We ran hybrid DFT (HSE06) on a Ni-for-Li substitution (NiLi) in a sheet of LiH₂N (Ni doping level: 12.5%) (remark: doubtful) and found that its CBM depth below vacuum is 1.3 eV. We ran DFT (PBEsol) on a (010)-oriented surface of Sc₃AsTe₃ (P2₁/m) (9.9 Å thick layer) and found that its CBM depth below vacuum is 5.0 eV. When a 2D form of HfZrTiS₆ (Cm) (2 ML) is calculated with r²SCAN+rVV10, the CBM depth below vacuum is 5.6 eV. We ran HLE16 on a (001)-oriented surface of SrZrO₃ (C2/c) (8.3 Å thick layer) and found that its CBM depth below vacuum is 2.6 eV. When a 2D form of CrSiTe₃ (R3̄) (2 ML) is calculated with hybrid DFT (HSE06), the CBM depth below vacuum is 4.4 eV. We ran r²SCAN+rVV10 on a 2D form of CrPS₄ (C2/m) (2 ML) and found that its CBM depth below vacuum is 4.8 eV. We ran DFT-LDA on a (010)-oriented surface of CaO₂ (C2/c) (5.3 Å thick layer) and found that its CBM depth below vacuum is 1.7 eV. When a (010)-oriented surface of AuGaS₂ (Cc) (16.8 Å thick layer) is calculated with hybrid DFT (HSE06), the CBM depth below vacuum is 3.8 eV. When a vanadium-for-Ti substitution in a sheet of TiBr₂ (V doping level: 25%) is calculated with TASK (remark: doubtful: the cells may be in different spin or electronic states, so their differences needn't come from the stated change), the CBM depth below vacuum is 3.5 eV. When a (110) slab of Fr₂Se (thickness ≈ 15 Å, Rb substituted for the outermost Fr) is calculated with TM, the CBM depth below vacuum is 2.2 eV. When the (001) surface of CsBH4 (F-43m) (7.2 Å film) is calculated with DFT (PBEsol), the CBM depth below vacuum is 0.9 eV. When the (100) surface of orthorhombic CaVO3 (Pnma) (8.0 Å film) is calculated with hybrid DFT (HSE06) (remark: doubtful), the CBM depth below vacuum is 4.7 eV. We ran hybrid DFT (HSE06) on a (010)-oriented surface of Al₂NP (Cm) (5.2 Å thick layer) and found that its CBM depth below vacuum is 4.0 eV. We ran hybrid DFT (HSE06) on the (11-20) surface of ZnSiO3 (R3m) (11.0 Å film) and found that its CBM depth below vacuum is 3.5 eV. We ran DFT (PBEsol) on a (110)-oriented surface of MgSnBi₂ (I4̄2d) (7.1 Å thick layer) and found that its CBM depth below vacuum is 4.3 eV. We ran DFT (PBEsol) on a (001)-oriented surface of LiInSi₂O₆ clinopyroxene (10.1 Å thick layer) and found that its CBM depth below vacuum is 4.4 eV. When a (112̄0)-oriented surface of KCd₂Zn₂As₃ (R3̄m) (6.3 Å thick layer) is calculated with HSE12, the CBM depth below vacuum is 3.4 eV. When a (110)-oriented surface of Al₃PAs₂ (Cmc2₁) (11.9 Å thick layer) is calculated with DFT-LDA, the CBM depth below vacuum is 4.1 eV. When a (100)-oriented surface of Ba₃GeO (Pnma) (15.1 Å thick layer) is calculated with r²SCAN+rVV10, the CBM depth below vacuum is 1.7 eV. When the (11-20) surface of CdHg4Se2Te3 (R3m) (6.8 Å film) is calculated with hybrid DFT (HSE06), the CBM depth below vacuum is 4.1 eV. When a (001)-oriented surface of TiSnS₄ (P2₁/c) (12.2 Å thick layer) is calculated with hybrid DFT (HSE06), the CBM depth below vacuum is 5.2 eV. When a (010)-oriented surface of Tl₅Cl₃Br₂ (C2/m) (4.4 Å thick layer) is calculated with DFT (PBEsol), the CBM depth below vacuum is 2.2 eV. We ran DFT (r2SCAN) on the (010) surface of GaAlAsSb (Pmc21) (7.2 Å film) and found that its CBM depth below vacuum is 4.1 eV. We ran DFT-LDA on a (101)-oriented surface of InGaTe₂ (I4/mcm) (7.8 Å thick layer) and found that its CBM depth below vacuum is 4.2 eV. We ran rev-vdW-DF2 on a 2D form of TiSn₂Pt₂Se₁₀ (C2/m) (layer number N = 1) and found that its CBM depth below vacuum is 5.4 eV. We ran HSEsol on a (112̄0)-oriented surface of GeSi₅C₂ (P3m1) (8.4 Å thick layer) (remark: doubtful: this k-mesh is coarse for a metal) and found that its CBM depth below vacuum is 4.5 eV. When a neutral vacant S site (VS) in a sheet of Hf₂TiS₆ (36 atoms per supercell) is calculated with r²SCAN+D3(BJ), the CBM depth below vacuum is 5.4 eV. When a (100)-oriented surface of YAgS₂ (C2/m) (13.0 Å thick layer) is calculated with DFT (PBEsol), the CBM depth below vacuum is 3.2 eV. When a 2D form of HfSn₂S₆ (P3̄1m) (3 ML) is calculated with DFT-LDA, the CBM depth below vacuum is 6.1 eV. When a (110)-oriented surface of Ag₂BiSbSe₄ (Imma) (5.7 Å thick layer) is calculated with DFT (PBEsol), the CBM depth below vacuum is 3.7 eV. We ran DFT-LDA on a sheet of ScAgP2Se6 (P-31c) (2 layers) and found that its CBM depth below vacuum is 4.1 eV. When the (001) surface of Cs4RuO4 (I4/m) (5.9 Å film) is calculated with hybrid DFT (HSE06) (remark: not the ground state), the CBM depth below vacuum is 0.7 eV.